Computed values

H2 adsorbed on Ru(10-15) precovered with 2.4 (Cp) per nm², 1.69 nm² cell / rev-vdW-DF2 (remark: this method missed its lab check on clean surfaces; it may split as it lands; the search may have missed a lower arrangement of the layer; the clean surface's cell may differ in width) / change in adsorption energy from the clean surface (positive if weaker) 0.07 eV
BCl2 adsorbed on Mo(110) precovered with 23.2 B per nm², 1.12 nm² cell / RPBE//rev-vdW-DF2 (remark: the same calculation in rev-vdW-DF2 missed its lab check on clean surfaces; an adsorbed state may be short-lived) / change in adsorption energy from the clean surface (positive if weaker) 0.40 eV